Calculated properties

| Crystal | System | Functional | Remark | Log10 of the rate constant of crossing the barrier in s⁻¹ (from the adsorbed state, 100 °C) | Log10 of the rate constant of crossing the barrier in s⁻¹ (from the adsorbed state, 200 °C) | Log10 of the rate constant of crossing the barrier in s⁻¹ (from the adsorbed state, 300 °C) | Log10 of the rate constant of crossing the barrier in s⁻¹ (from the adsorbed state, 400 °C) |
|---|---|---|---|---|---|---|---|
| dried amorphous SiO2, with strained, exposed Si and 1.4 free OH per nm² | reaction O-H* + SiH3(NiPr2) → O-SiH3* + HNiPr2 (first ligand exchange), 1.45 nm² cell | transition-state theory on HSE06-D3(BJ)//r2SCAN+rVV10 with a ωB97M-V cluster correction | r2SCAN+rVV10 missed its lab check on barriers; a more strongly bound state lies off this path; may bind too strongly, as part of the slab is held; one patch of a glass that a learned potential made; the gas binds more strongly elsewhere, from where a barrier would be higher | 8.1 | 8.9 | 9.5 | 9.9 |